Simulation summary

At the CCSD(T)//ωB97X-D3(BJ) level, gas-phase negative ion formation via e⁻ + TiF(OH)$_2$ → Ti(OH)$_2$ + F⁻ (remark: not checked against measurements) shows a thermochemical threshold at 0 K of 3.13 eV. According to r2SCAN, the C–C complex, with each C sitting off-centre in its own Ni vacancy, in nickel monoaluminide (NiAl) (#221) (structure type: CsCl, supercell: 108 sites, solute separation: 1.39 Å, site separation: 2.86 Å, common host neighbors: 2, environment of first C: 1 Ni + 4 Al, of second C: 4 Al) has a C displacement from the ideal lattice site (larger of 2 distinct values) of 1.86 Å and a minimum C-Ni distance of 1.98 Å. According to r2SCAN+rVV10, a wurtzite-phase AlN (0001) layer between two grounded Hf (0001) contacts (8 cation planes thick, hcp Hf strained to fit the film, single domain, at the interface that the polarization points toward) (remark: not checked against measurements; an interface reacted) has an areal density of contacts between aluminum in the film and hafnium in the electrode of 36.0 per nm², a shortest distance from a film aluminum atom to an electrode hafnium atom of 3.02 Å and a mean contact distance between the film's aluminum and the electrode's hafnium atoms of 3.02 Å. According to PBEsol, the step running along the [1-10] direction on the (110) facet of molybdenum disilicide (MoSi$_2$) (C11b structure, unreconstructed, one layer high, from the vicinal (2 2 -1) surface with terraces 15.6 Å wide, third lowest-energy edge termination in PBEsol at midway chemical potentials, whose least coordinated atom is Mo with 5 neighbours, with 1 fewer Si atom per period than the crystal and its terraces would have) (remark: the same calculation in r2SCAN+rVV10 missed its lab check) has a ledge energy per edge period with μ at the mean of its pure-element bounds of 1526 meV, an E$_{step}$ per unit length (μ midway between the pure-element limits) of 338.2 meV/Å, a step energy per repeat unit under Mo-rich conditions (Δμ_Mo = 0 relative to elemental Mo) of 1074 meV and a step energy per repeat unit under Si-rich conditions (Δμ_Si = 0 relative to elemental Si) of 1978 meV. According to ωB97X-D3(BJ), gaseous Hf(OSiH3)(CH3)2Cp has a μ$_{tot}$ of 1.68 D. According to rev-vdW-DF2, an ordered monolayer of the phosphonic acid C12H27O3P (R-PO(OH)2 → RPO3H* + ½ H2, R = dodecyl) on pristine Cu(111) (remark: not checked against measurements; a small difference, which magnifies errors) has a differential reaction energy per molecule from 3.64 to 4.55 molecules/nm² (negative = favorable) of -2.3 eV and a differential reaction energy per molecule from 4.55 to 5.21 molecules/nm² (negative = favorable) of -2.2 eV. At the HSE06 on r2SCAN geometries level, an O atom (neighbours In at 2.06 Å (which has 4 O), In at 2.14 Å (5 O), In at 2.30 Å (6 O), In at 2.41 Å (6 O); 2.82 Å from the defect) at an O vacancy (charge +1; the missing O was bonded to 3 In; nearest metals In at 2.1 Å, In at 2.3 Å, In at 2.4 Å, In at 2.8 Å and Ga at 3.7 Å) in indium gallium oxide (amorphous, 3 In per 1 Ga) (remark: not checked against measurements; a learned potential made the glass; it may ionize in a larger cell; this form is never the stable one in HSE06) shows a ¹⁷O a$_{iso}$ of -77.0 MHz, a principal ¹⁷O hyperfine coupling constant of smallest magnitude of -65.0 MHz, a ¹⁷O hyperfine tensor eigenvalue of second-largest magnitude of -65.0 MHz and a largest-magnitude principal value of the ¹⁷O hyperfine tensor of -101 MHz. At the ωB97M-V//r2SCAN+rVV10 with a CCSD(T) cluster correction level, the etch step (*Si)2(*SiH)SiH + HF(g) + H2O(g) → (*Si)2SiHF + *SiH2 + H2O(g) (HF breaking the Si-Si dimer bond, with H2O as the proton's relay) on Si(100) 2×1 with both atoms of every dimer bearing one H (surface unit cell of 1.18 nm²) (remark: not checked against measurements) shows a coadsorption energy of the two molecules before reaction (negative = bound) of -0.61 eV, an energy of reaction between the separated reactants and the separated products of -1.21 eV, an energy of reaction from the isolated reactants to the adsorbed products, without desorption of -1.46 eV and an E$_{des}$ of the gaseous product of 0.25 eV. At the rev-vdW-DF2 level, the reaction Ta(CH3OH)N* → TaN* + CH3OH* on N-terminated ε-TaN(10-11) (remark: this method missed its lab check; the barrier may be far too high, as the path may not begin at the reactant's lowest pose) shows an E$_a$ from the adsorbed reactant of 1.12 eV. According to harmonic transition-state theory on rev-vdW-DF2, the dissociation of SiCl$_3$N(C(CH$_3$)(NCH(CH$_3$)$_2$))(CH(CH$_3$)$_2$)* into iPr-amd* and SiCl$_3$* on Si-terminated NiSi$_2$(111) (iPr-amd: N,N'-diisopropylacetamidinate) (remark: this method missed its lab check on barriers; a lower, chelated state may have been missed; the saddle is mainly another motion than the bond's breaking) has a log10 of the rate constant of the forward reaction in s⁻¹ at 200 °C of 2.9, a log10 of the rate constant of the forward reaction in s⁻¹ at 300 °C of 4.3 and a log10 of the rate constant of the forward reaction in s⁻¹ at 400 °C of 5.2. According to rev-vdW-DF2, CH$_2$CHC* on Co/Si-terminated CoSi(100) precovered with 9.4 SiCl/nm² (1.17 nm² surface supercell) (remark: this method missed its lab check on clean surfaces; the layer rearranges into a higher form than its reference, and a lower one may exist) has a formation energy relative to CH$_4$(g) and H$_2$(g) of 6.17 eV and an adsorption energy relative to that on the clean surface (positive = destabilized) of 2.97 eV. According to r2SCAN+rVV10, one HCl molecule in non-crystalline SiO$_2$ (most stable site in a single supercell, center 3.03 Å from the nearest unperturbed host atom, shortest guest–host distance d(H–O) = 1.90 Å, static) (remark: a learned potential made the glass) has an overall charge on the molecule by Bader partitioning of -0.01 e, a length of the intramolecular bond (r$_{intra}$) of 1.295 Å, a maximum host-atom displacement of 0.09 Å and a glass strain energy of 0.04 eV. According to RPBE//rev-vdW-DF2, the bond-breaking step BH$_3$* → BH$_2$* + H* on fluorine-precovered molybdenum (110), 10.7 F nm⁻² (1.12 nm² surface supercell) (remark: the layer has a lower arrangement that the search missed; the layer rearranges into a higher form than its reference, and a lower one may exist; any barrier to entering the layer is left out) has an E$_{TS}$ relative to the gas-phase reactant of -1.91 eV. According to ωB97M-V//ωB97X-D3(BJ), the gas-phase dissociation Mo(EtCp)2H → Mo(EtCp)2 + H (remark: not checked against measurements) has a bond cleavage energy at 0 K of 2.64 eV. At the HSE06 on r2SCAN geometries level, an O atom (bonded to 2 In, 1 Ga and 1 Zn; 3.44 Å from the defect) at an O vacancy holding one H (charge +1; as H on metal; the missing O was bonded to 2 Ga and 1 Zn; nearest metals Ga at 1.9 Å, Zn at 2.4 Å, Ga at 2.9 Å, Ga at 3.0 Å and In at 3.5 Å) in amorphous InGaZnO$_4$ (a-InGaZnO$_4$) (remark: such values missed their lab check; a learned potential made the glass) shows a ¹⁷O quadrupole coupling C_Q (eQV_zz/h) of 3.31 MHz. According to PBE0-D3(BJ) on r2SCAN+rVV10 geometries, the reaction Hf-O + NH3 → Hf-NH2 + H-O of one molecule with one Hf-O bond in amorphous HfSiO4 (at one 1.97 Å bond picked for a low transition state and for a low product, with the attacked Hf bonded to 6 O, and the leaving O to 2 Hf at an angle of 107° to the bond) (remark: a learned potential made the glass) has a theoretical zone-center band gap of the bare supercell before adding the molecule of 6.72 eV and a theoretical Γ-point band gap of the supercell in the pre-reaction complex of 6.84 eV.